Calculated properties

* amorphous HfO2 with 6.7×10¹⁴ OH/cm², reaction O-H* + HfCl4 → O-HfCl3* + HCl at a full inhibitor layer of methanethiol (bound by MeSH + OH* → CH3S* + H2O; 3.3 per nm²), less one molecule per cell,, cell footprint 1.19 nm²: optB88-vdW//r²SCAN+rVV10 (remark: not checked against measurements; one patch of a glass that a learned potential made) reaction energy to the fully separated products, referenced to the separated reactants -0.56 eV
* bare W(110) slab, reaction Hf(NEtMe)4 → C12H31HfN4* + H* (by C-H scission; Hf(NEtMe)4 = tetrakis(ethylmethylamido)hafnium) at a full inhibitor layer of aniline (bound by aniline → C6H6N* + ½ H2; 2.7 per nm²), cell footprint 1.48 nm²: r²SCAN+rVV10 (remark: not checked against measurements; a product has no bond to the surface, and might desorb) reaction energy from the separated reactants to the adsorbed products -0.39 eV
* β-Si3N4(0001) (surface groups per nm²: 6.0 Si-H, 6.0 NH), reaction N-H* + RuCp2 → N-Ru(C5H5)* + CpH (RuCp2 = bis(cyclopentadienyl)ruthenium), cell footprint 1.50 nm²: ωB97M-V//r²SCAN+rVV10 (remark: not checked against measurements; other bonds change too; the gaseous product is hardly bound there) reaction energy from the separated reactants to the adsorbed products 2.83 eV
* clean TiN(100) surface, reaction Mo(CO)6 → Mo(CO)5* + CO* at a full inhibitor layer of 3-hexyne (bound by hexyne → C6H9* + ½ H2; 2.8 per nm²), cell footprint 1.78 nm²: optB88-vdW//r²SCAN+rVV10 (remark: not checked against measurements; its electronic state is in doubt) reaction energy from the separated reactants to the adsorbed products 0.04 eV
* bare Ru(0001) slab, reaction Hf(NMe2)4 → C8H23HfN4* + H* (by C-H scission; Hf(NMe2)4 = tetrakis(dimethylamido)hafnium) at a full inhibitor layer of p-toluidine (bound by toluidine → C7H8N* + ½ H2; 1.9 per nm²), cell footprint 1.57 nm²: rev-vdW-DF2//r²SCAN+rVV10 (remark: not checked against measurements) reaction energy from the separated reactants to the adsorbed products 0.12 eV
* amorphous SiO2 with 4.1×10¹⁴ OH/cm², reaction C4H7O2* + H2O → nPrCOOH + OH* at a full inhibitor layer of butanoic acid (bound by nPrCOOH + OH* → C4H7O2* + H2O; 3.4 per nm²), cell footprint 1.45 nm²: optB88-vdW//r²SCAN+rVV10 (remark: r2SCAN+rVV10 missed its lab check on layers' densities and losses; one patch of a glass that a learned potential made; the slab has a lower form) reaction energy from the separated reactants to the adsorbed products -0.82 eV, reaction energy to the fully separated products, referenced to the separated reactants 0.56 eV, reaction energy including product desorption, relative to the separated reactants, with the surface annealed 0.38 eV, byproduct desorption energy, E_des 1.38 eV
* bare Cu(111) slab, reaction AlHMe2 → AlHMe* + Me* (AlHMe2 = hydridodimethylaluminium) at a full inhibitor layer of butanethiol (bound by BuSH → C4H9S* + ½ H2; 6.1 per nm²), cell footprint 1.48 nm²: optB88-vdW//r²SCAN+rVV10 (remark: not checked against measurements; the inhibitors move aside, over an unknown barrier) reaction energy from the separated reactants to the adsorbed products 0.74 eV
* amorphous MoO3 with 4.1 OH/nm² (model of the native oxide on Mo), reaction [C5H4N]H* + HfCl4 → [C5H4N]HfCl3* + HCl at a full inhibitor layer of pyridine (bound by pyridine → C5H4N* + H*; 2.0 per nm²), cell footprint 1.46 nm²: rev-vdW-DF2//r²SCAN+rVV10 (remark: not checked against measurements; a structure isn't fully relaxed; one patch of a glass that a learned potential made) reaction energy to the fully separated products, referenced to the separated reactants -0.12 eV
* bare Rh(111) slab, reaction RuO4 → RuO3* + O*, cell footprint 0.99 nm²: RPBE//r²SCAN+rVV10 (remark: not checked against measurements; its electronic state is in doubt; r2SCAN+rVV10's magnetism here may be an artefact) reaction energy from the separated reactants to the adsorbed products, with the surface annealed -1.92 eV
* bare Mo(110) slab, reaction MoCl5 → MoCl4* + Cl* at a full inhibitor layer of hexanethiol (bound by HexSH → C6H13S* + ½ H2; 5.9 per nm²), cell footprint 1.54 nm²: rev-vdW-DF2//r²SCAN+rVV10 (remark: not checked against measurements; its electronic state is in doubt; the inhibitors move aside, over an unknown barrier) reaction energy from the separated reactants to the adsorbed products -0.80 eV
* wurtzite CoO(0001) with 5.7 bridging OH per nm² (a model of cobalt's native oxide), reaction O-H* + Ru(tmm)(CO)3 → O-Ru(CO)3(tmm·H)* (Ru(tmm)(CO)3 = tricarbonyl(trimethylenemethane)ruthenium) at a full inhibitor layer of ethanol (bound by EtOH + OH* → C2H5O* + H2O; 5.7 per nm²), less one molecule per cell,, 1.40 nm² cell: rev-vdW-DF2//r²SCAN+rVV10 (remark: not checked against measurements; a product has no bond to the surface, and might desorb; a surface atom is drawn up, over an unknown barrier; other bonds change too; this method nearly closes the oxide's gap) reaction energy from the separated reactants to the adsorbed products 1.29 eV
* amorphous WO3 with 4.1 OH per nm² (a model of tungsten's native oxide), carrying the product of O-H* + Mo(MeCp)(CO)2(NO) → O-Mo(CO)2(NO)* + MeCpH, reaction Mo(CO)2(NO)* + H2 → MoH(CO)2(NO)* + H* (with that H on an atom that held the fragment), cell footprint 1.46 nm²: rev-vdW-DF2//r²SCAN+rVV10 (remark: not checked against measurements; one patch of a glass that a learned potential made; the path was followed in a higher electronic state; the precursor's own reaction is doubtful) reaction energy from the separated reactants to the adsorbed products 0.92 eV
* θ-TaN(0001), with a full layer of NH in the places of the next N, reaction N-H* + MoCl5 → N-MoCl4* + HCl, 0.89 nm² cell: r²SCAN+rVV10 (remark: not checked against measurements) reaction energy to the fully separated products, referenced to the separated reactants -2.16 eV
* amorphous Ta2O5 with 4.7 OH per nm², reaction O-H* + MoCp2H2 → O-MoH(C5H5)2* + H2 (MoCp2H2 = bis(cyclopentadienyl)dihydridomolybdenum), 1.27 nm² cell: HSE06-D3(BJ)//r²SCAN+rVV10 (remark: not checked against measurements; a structure isn't fully relaxed; one patch of a glass that a learned potential made; the slab has a lower form) reaction energy from the separated reactants to the adsorbed products -1.17 eV, reaction energy to the fully separated products, referenced to the separated reactants -1.07 eV, byproduct desorption energy, E_des 0.09 eV